Calculations on an O vacancy near the SiO2/Si0.75Ge0.25(001) interface, with Si0.75Ge0.25 strained to Si (2.0 Å into the amorphous SiO2 from interface 1, total charge +1, reaction: among the atoms of Si-H-Si, a step that breaks Si-H and forms Si-Si and O-H) with HISS (remark: one path at one site in one model; a more direct path may be much lower; the products have a lower arrangement; not checked against measurements) yield a reverse barrier of 1.89 eV.
With r2SCAN, we obtain for an O vacancy near the interface of monoclinic HfO2(001) on amorphous SiO2 (0.5 Å into the monoclinic HfO2 from interface 2, total charge +2, reaction: H in the O vacancy + H on a nearby anion → the vacancy + H2) (remark: one path at one site in one model; an end point may not be fully relaxed; more than one step, with one saddle converged; not checked against measurements) a reverse barrier of 0.94 eV.
With HSE06-D3(BJ)//r²SCAN+rVV10, we obtain for the etch step (*Si)(*SiH)2Si• + XeF2(g) → (*Si)(*SiH)2SiF + XeF(g) (the dangling bond taking F from XeF2) on (110) surface of silicon with every outermost atom terminated by a single hydrogen atom (1.25 nm² supercell) (remark: this method missed its lab check on barriers; a barrierless path may exist; other bonds change too; semilocal DFT tends to lower or remove radicals' barriers) a backward barrier from the surface-bound products of 6.01 eV and an overall activation barrier including desorption (largest uphill energy difference from any state to a later one) of 2.96 eV.
Calculations on the reaction GaCl3(g) → GaCl2* + Cl* (dissociative adsorption; GaCl2 goes to the As atom and Cl to the Ga atom) at two bonded surface atoms (bare Ga and bare As) on bare GaAs(111)A(2×2) slab (surface cell area 1.66 nm²) with HSE06-D3(BJ)//r²SCAN+rVV10 (remark: r2SCAN+rVV10 missed its lab check on barriers; other bonds change too) yield a reverse barrier of 0.86 eV.
Calculations on a threefold-coordinated Ge with two Si and one Ge neighbours and an unpaired dangling bond, near SiO2 on relaxed Si0.5Ge0.5(001) (1.4 Å into the Si0.5Ge0.5 from interface 1, total charge 0, reaction: Ge-Cl + H2O → Ge-OH + HCl) with HSE06 (remark: one path at one site in one model; the climb out of an intermediate well exceeds this barrier; more than one step, with one saddle converged; not checked against measurements) yield a reverse barrier of 0.09 eV.
With r²SCAN+rVV10, we obtain for the reaction Ge-O-H* + SiH3(NiPr2) → Ge-O-SiH3* + HNiPr2 (next cycle's ligand exchange; following O-H* + GeCl4 → O-GeCl3* + HCl and then O-GeCl3* + H2O → O-GeCl2(OH)* + HCl and then O-GeCl2(OH)* + H2O → O-GeCl(OH)2* + HCl and then O-GeCl(OH)2* + H2O → O-Ge(OH)3* + HCl; the grafted Ge is bonded to one O of the surface) on α-cristobalite SiO2(101) with 4.9 single silanols per nm² (1.63 nm² cell) (remark: this method missed its lab check on barriers; a higher saddle may lie on the way; the saddle covers only a later part of the step; the saddle covers only part of the step) a backward activation energy from the adsorbed product complex of 0.45 eV.
Calculations on the ligand transfer O* + CCl4 → O-CCl3* + Cl*, which hands Cl to a top Ga atom (originally bonded to 3 O) on clean β-Ga2O3(010) (surface unit cell of 1.37 nm²) with RPBE//r²SCAN+rVV10 (remark: not checked against measurements; includes a rearrangement of the surface; its electronic state is in doubt; the path was followed in a higher electronic state; the surface is metastable, as it has a lower form) yield a reverse barrier of 2.72 eV.
Calculations on the •Ge≡Ge3 defect near the HfO2/Ge(001) interface (0.7 Å into the Ge from interface 2, the lower (001) face of Ge against HfO2, total charge 0, reaction: Ge-H + HF → Ge-F + H2) with RPBE (remark: one path at one site in one model; an end point may not be fully relaxed; more than one step, with one saddle converged; HSE06 and r2SCAN have different tops; not checked against measurements) yield a reverse barrier of 1.26 eV.
Calculations on the reaction O-H* + WF6 → O-WF5* + HF (first ligand exchange) on hydroxylated α-Al2O3(0001), with 15.3 bridging OH per nm² (1.37 nm² cell) with HSE06-D3(BJ)//r²SCAN+rVV10 (remark: r2SCAN+rVV10 missed its lab check on barriers) yield a reverse reaction barrier, largest minimum-to-saddle-point rise of 0.81 eV.
Calculations on the etch step *Zn + *SH + HCl(g) → *Zn-Cl + H2S(g) (HCl turning SH into H2S; once the site has reacted with 1 HCl) on zinc-blende-structure ZnS(110), clean (surface unit cell of 1.22 nm²) with HSE06-D3(BJ)//r²SCAN+rVV10 (remark: not checked against measurements; a barrierless path may exist; the product is barely a minimum) yield a backward barrier from the adsorbed product state of 0.03 eV.
With RPBE//r²SCAN+rVV10, we obtain for the reaction H* + H* → H2(g) (recombinative desorption) at two neighbouring top atoms (N-H and N-H) on H-covered (000-1) surface of InN (fractional H surface coverage 0.75, slab supercell with 1.30 nm² surface area per side) (remark: r2SCAN+rVV10 missed its lab check on barriers; a spin crossing wasn't calculated; its electronic state is in doubt) a backward barrier from the adsorbed products of 0.26 eV.
With rev-vdW-DF2//r²SCAN+rVV10, we obtain for the etch step SF6(g) → F (on 2 Au) + SF5 (on 2 Au), where the SF5 is held only through its F, with no bond from its S to the surface (SF6 breaking its S-F bond) on bare Au(111) (1.16 nm² cell) (remark: not checked against measurements; a higher saddle may lie on the way; the saddle covers only a later part of the step; the saddle covers only part of the step; the saddle may be that of another motion) a reverse barrier of 0.10 eV.
With r²SCAN+rVV10, we obtain for the etch step *TiCl2 + *O + HF(g) + HF(g) → *TiCl2-F + *O-H + HF(g), where F is shared with Ti (HF splitting its H-F bond over TiCl2 and O, with a second HF as the proton's relay) on chlorinated rutile TiO2(110) (2.6 terminal Cl/nm², 2.6 bridging Cl/nm²) (initial bond lengths of one Ti at the site: Ti–O 1.83, 1.84, 1.96, 2.01 Å and Ti–Cl 2.47, 2.50 Å, 1.15 nm² cell) (remark: not checked against measurements; a barrierless path may exist; a higher saddle may lie on the way; includes the strain of a crowded layer; other bonds change too; sensitive to the slab's thickness; the barrier may be largely the molecule's release from another site; the product isn't quite the equation's; the saddle covers only a later part of the step; the saddle covers only part of the step) a backward barrier from the adsorbed product state of 1.45 eV.
With RPBE//r²SCAN+rVV10, we obtain for the etch step (*Si)CH3 + H(g) → *Si• + CH4(g) (H• breaking the last C-Si back bond, from the C side; once the site has reacted with 2 H2) on 4H-SiC(000-1), with one H on each top C atom (0.98 nm² cell) (remark: r2SCAN+rVV10 missed its lab check on barriers; a lower path may exist; may include the relief of strain in an etched pit; on the hexagonally stacked one of this polytype's two terraces; semilocal DFT tends to lower or remove radicals' barriers) a backward barrier from the surface-bound products of 3.23 eV.
Calculations on the etch step *Ta + *Br → TaBr(g) (the Ta is an adatom, and takes Br from the terrace) on Ta(110) with 0.8 Br/nm² on the terrace (surface unit cell of 1.23 nm²) with r²SCAN+rVV10 (remark: not checked against measurements; a higher saddle may lie on the way; the product is barely a minimum) yield a backward barrier from the adsorbed product state of 0.01 eV.
With RPBE//r²SCAN+rVV10, we obtain for the reaction OH* + H* → H2O(g) (recombinative desorption) at an adatom and the nearest rest atom (N-H and Al-OH) on otherwise hydrogen-covered (0001) surface of AlN in its (2 × 2) reconstruction with nitrogen adatoms (surface cell area 1.00 nm²) (remark: r2SCAN+rVV10 missed its lab check on barriers; other bonds change too; the saddle may be that of another motion) a backward barrier from the adsorbed products of 1.11 eV and an overall barrier height, largest energy difference between any state and a later, higher one, counting desorption of 3.64 eV.